DFT results

Within DFT-r2SCAN, Sc2RhGa (space group P4/mmm) is found to have an electrons per atom (filled shells, Ga 4p) of 2.5 and a band centre from the Fermi level (filled shells, Ga 4p) of -2.53 eV.
trigonal HfNbGeC (space group P$\bar{3}$m1, No. 164) was studied in DFT-r2SCAN, where its electrons per atom (filled shells, Hf 5d) equals 3.0, its electrons per atom (filled shells, Nb 4d) equals 4.1, its band centre from the Fermi level (filled shells, Nb 4d) equals -3.23 eV, its electrons per atom (filled shells, Ge 4s) equals 1.4, its band centre from the Fermi level (filled shells, Ge 4s) equals -8.84 eV and its electrons per atom (filled shells, Ge 4p) equals 2.8.
Within r²SCAN+rVV10, Cs2PbPuSe4 (space group P2/m) is found to have an electrons per atom (filled shells, Cs 5p) of 6.0, a band centre from the valence band top (filled shells, Cs 5p) of -8.67 eV, an electrons per atom (filled shells, Pb 6s) of 1.9, a band centre from the valence band top (filled shells, Pb 6s) of -6.67 eV, an electrons per atom (filled shells, Pb 6p) of 1.6 and an electrons per atom (filled shells, Pu 6d) of 2.3.
Within DFT-r2SCAN, monoclinic CaMg$_2$Ga$_2$ (space group C2/m, No. 12) is found to have an electrons per atom (filled shells, Ga 4s) of 1.3, a band centre from the Fermi level (filled shells, Ga 4s) of -6.52 eV, an electrons per atom (filled shells, Ga 4p) of 3.2 and a band centre from the Fermi level (filled shells, Ga 4p) of -2.47 eV.
Within DFT-r2SCAN, monoclinic Ca$_2$Ir$_2$ZnGe$_3$ (space group Cm, No. 8) is found to have an electrons per atom (filled shells, Ir 5d) of 8.3, a band centre from the Fermi level (filled shells, Ir 5d) of -2.89 eV, an electrons per atom (filled shells, Zn 3d) of 10, a band centre from the Fermi level (filled shells, Zn 3d) of -7.27 eV, an electrons per atom (filled shells, Ge 4s) of 1.6 and a band centre from the Fermi level (filled shells, Ge 4s) of -8.89 eV.
Within r²SCAN+rVV10, CsTlThBr6 (space group P-31c) is found to have an electrons per atom (filled shells, Cs 5p) of 6.0, a band centre from the valence band top (filled shells, Cs 5p) of -6.67 eV, an electrons per atom (filled shells, Tl 6s) of 2.0, a band centre from the valence band top (filled shells, Tl 6s) of -3.26 eV, an electrons per atom (filled shells, Tl 6p) of 0.7 and an electrons per atom (filled shells, Th 6d) of 2.1.
Within DFT-r2SCAN, orthorhombic Ba$_2$Au$_3$Ga$_5$ (space group Ibam, No. 72) is found to have an electrons per atom (filled shells, Ga 4p) of 2.4 and a band centre from the Fermi level (filled shells, Ga 4p) of -2.90 eV.
tetragonal ordered Zr$_{0.5}$Ti$_{0.5}$PdCuIn (space group P$\bar{4}$m2, No. 115) was studied in DFT-r2SCAN, where its electrons per atom (filled shells, Cu 3d) equals 9.7, its band centre from the Fermi level (filled shells, Cu 3d) equals -3.20 eV, its electrons per atom (filled shells, In 5s) equals 1.2, its band centre from the Fermi level (filled shells, In 5s) equals -6.51 eV, its electrons per atom (filled shells, In 5p) equals 2.7 and its band centre from the Fermi level (filled shells, In 5p) equals -3.04 eV.